DFT results

* HfZrCN (space group P3m1, No. 156), 3 + 3 superlattice: PBEsol density of states N(E) averaged over approximately EF ± 0.4 eV 0.245 states/eV per atom
* MoTaSe2S2 (space group P-6m2), 2 + 2 superlattice: r2SCAN+rVV10 (remark: doubtful) density of states N(E) averaged over approximately EF ± 0.4 eV 0.333 states/eV per atom
* Pt3Sb (space group I4/mmm, No. 139): rSCAN density of states N(E) averaged over approximately EF ± 0.4 eV 0.269 states/eV per atom
* Li2Ag3Au3 (space group P-3m1, No. 164), 2 + 2 superlattice: RPBE density of states N(E) averaged over approximately EF ± 0.4 eV 0.245 states/eV per atom
* ZrWN2 (space group P-6m2, No. 187): revPBE density of states N(E) averaged over approximately EF ± 0.4 eV 0.184 states/eV per atom
* Zr3O (space group P6322, No. 182): revTPSS density of states N(E) averaged over approximately EF ± 0.4 eV 0.669 states/eV per atom
* Pd2SiGe (space group P21/c, No. 14), 2 + 2 superlattice: LAK density of states N(E) averaged over approximately EF ± 0.4 eV 0.256 states/eV per atom
* PtAu (space group Cmme, No. 67), 4 + 4 superlattice: PBEsol density of states N(E) averaged over approximately EF ± 0.4 eV 0.710 states/eV per atom
* SnPbGeSi (space group P-4m2, No. 115), 4 + 4 superlattice: PBE (remark: doubtful: the k-mesh, or the interpolation on it, may be too coarse) density of states N(E) averaged over approximately EF ± 0.4 eV 0.096 states/eV per atom
* TaTiB4 (space group P6/mmm, No. 191), 1 + 1 superlattice: LAK density of states N(E) averaged over approximately EF ± 0.4 eV 0.230 states/eV per atom
* ThPS (space group P4/nmm, No. 129): r2SCAN (remark: doubtful: the cells may differ in a second way, such as a distortion that only some of them made, so their differences needn't come from the stated change) density of states N(E) averaged over approximately EF ± 0.4 eV 0.302 states/eV per atom
* VGeSe4 (space group P-3m1, No. 164), 1 + 1 superlattice: r2SCAN+rVV10 (remark: doubtful: the average over energy may be far from the value at the Fermi level itself, and can even change the other way) density of states N(E) averaged over approximately EF ± 0.4 eV 0.422 states/eV per atom
* Mg3Sb2As4 (space group P-43m): r2SCAN+SOC density of states N(E) averaged over approximately EF ± 0.4 eV 0.233 states/eV per atom
* WRu2Co (space group P-6m2): r2SCAN density of states N(E) averaged over approximately EF ± 0.4 eV 0.997 states/eV per atom, spin polarization near the Fermi level -19.79 %, maximum local spin moment 2.007 μB
* TaNbCN (space group P3m1, No. 156): revPBE density of states N(E) averaged over approximately EF ± 0.4 eV 0.497 states/eV per atom
* CdSnNP (space group P3m1, No. 156): PBE density of states N(E) averaged over approximately EF ± 0.4 eV 0.456 states/eV per atom
* AlAg (space group P4/mmm, No. 123), 1 + 1 superlattice: PBE density of states N(E) averaged over approximately EF ± 0.4 eV 0.366 states/eV per atom, Drude plasma energy ħω_p averaged over directions 8.456 eV, ħω_p,ab 8.473 eV, c-axis unscreened plasma energy 8.421 eV, bulk resistivity × MFP, directional mean 8.201 10⁻¹⁶ Ω m², basal-plane resistivity scaling figure of merit (ρ0λ) 8.019 10⁻¹⁶ Ω m²
* InGaNAs (space group Pmm2, No. 25): PBE+D3 density of states N(E) averaged over approximately EF ± 0.4 eV 0.220 states/eV per atom
* YScIn (space group P3m1, No. 156), 2 + 2 superlattice: AM05 (remark: doubtful) density of states N(E) averaged over approximately EF ± 0.4 eV 1.119 states/eV per atom
* IrCo2Pt (space group C2/m): LDA density of states N(E) averaged over approximately EF ± 0.4 eV 1.387 states/eV per atom, spin polarization near the Fermi level -20.09 %, maximum local spin moment 1.581 μB
* Pb4GeCSn2 (space group P3m1, No. 156), 1 + 1 superlattice: revPBE density of states N(E) averaged over approximately EF ± 0.4 eV 0.432 states/eV per atom
* Ga3AlN2Sb2 (space group Cm, No. 8): PBEsol density of states N(E) averaged over approximately EF ± 0.4 eV 0.218 states/eV per atom
* Co2Sb2PS (space group Pm, No. 6): TPSS density of states N(E) averaged over approximately EF ± 0.4 eV 0.274 states/eV per atom
* Zr3CN (space group R32): LDA density of states N(E) averaged over approximately EF ± 0.4 eV 0.616 states/eV per atom
* Yb2RbTlS2Se2 (space group R3m, No. 160), 1 + 1 superlattice: r2SCAN density of states N(E) averaged over approximately EF ± 0.4 eV 1.304 states/eV per atom
* AgCu2Sn (space group Pmm2): PBEsol density of states N(E) averaged over approximately EF ± 0.4 eV 0.268 states/eV per atom
* NiCuIn (space group P3m1, No. 156): r2SCAN density of states N(E) averaged over approximately EF ± 0.4 eV 0.591 states/eV per atom
* Fe2MnNiB4 (space group Pm), 1 + 1 superlattice: PBE density of states N(E) averaged over approximately EF ± 0.4 eV 0.568 states/eV per atom, spin polarization near the Fermi level -38.66 %, maximum local spin moment 1.418 μB
* FeRuSiP (space group Pm, No. 6), 1 + 1 superlattice: r2SCAN density of states N(E) averaged over approximately EF ± 0.4 eV 0.445 states/eV per atom, spin polarization near the Fermi level -41.65 %, maximum local spin moment 1.077 μB
* TiMoSe4 (space group P-6m2, No. 187): PBE+D3(BJ) density of states N(E) averaged over approximately EF ± 0.4 eV 0.299 states/eV per atom
* Ti2SeS (space group Pmc21, No. 26), 1 + 1 superlattice: LDA (remark: doubtful: the average over energy may be far from the value at the Fermi level itself, and can even change the other way) density of states N(E) averaged over approximately EF ± 0.4 eV 0.594 states/eV per atom
* HgSiN2 (space group P3m1, No. 156): PBEsol (remark: doubtful) density of states N(E) averaged over approximately EF ± 0.4 eV 0.109 states/eV per atom